Computed values

## Pb(111)/Ti-terminated Ti2AlC(0001) (211 MAX type)
r2SCAN+rVV10 results
work of separation: 2.76 J/m²
effective work of adhesion min(W_sep, 2γ_metal): 0.931 J/m²
Young–Dupré contact angle: 0 deg
interfacial spacing d: 2.47 angstrom

## hexagonal InGaO3(11-20)/tetragonal AgLaOS(001) heterojunction
r2SCAN+rVV10 with HSE06 band edges results
VBO (InGaO3 − AgLaOS): -1.23 eV
CBO (InGaO3 − AgLaOS): -0.324 eV

## fcc Al(111) grown on hexagonal MnTe(10-12)
r2SCAN+rVV10 results
remark: this method failed a lab check: work of separation
work of separation: 0.753 J/m²

## cubic CuBr(110)/cubic BaSnO3(110) heterojunction
r2SCAN+rVV10 with HSE06 band edges results
VBO (CuBr − BaSnO3): 2.14 eV
CBO (CuBr − BaSnO3): 1.75 eV